First-principles data

r²SCAN gives MgHf2Zr6 [P-6m2] a reflectance (450 nm) of 54 %, a reflectance (550 nm) of 55 %, a reflectance (633 nm) of 58 % and a reflectance (650 nm) of 60 %.
r²SCAN gives Hf1 Ir1 Ni4 [F4̄3m, #216] a plasma frequency of 2.97 eV, a rms Fermi velocity of 2.57 ×10⁵ m/s, a resistivity times mean free path of 15.6 ×10⁻¹⁶ Ω m² and a spin polarisation of current of 11 %.
r²SCAN gives ZrSiP2 [Pm] a field gradient Vzz (Zr) of 4.54 ×10²¹ V/m², a field gradient's asymmetry (Zr) of 0.22, a quadrupole coupling size (Zr) of 19.3 MHz, a highest NQR line (Zr) of 5.74 MHz, a field gradient Vzz (Si) of -3.75 ×10²¹ V/m² and a field gradient's asymmetry (Si) of 0.28.
r²SCAN predicts that Ca1 Cu2 Ga2 Sr1 [P3̄m1, #164] has an electrons per atom (filled shells, Cu 3d) of 9.8, a band centre from the Fermi level (filled shells, Cu 3d) of -3.00 eV, an electrons per atom (filled shells, Ga 4s) of 1.6, a band centre from the Fermi level (filled shells, Ga 4s) of -6.13 eV, an electrons per atom (filled shells, Ga 4p) of 2.9 and a band centre from the Fermi level (filled shells, Ga 4p) of -1.79 eV.